Calculations on Sn₂HfGeO₈ [Imm2, No. 44] with DFT (PBEsol) yield a bulk modulus B of 205 GPa.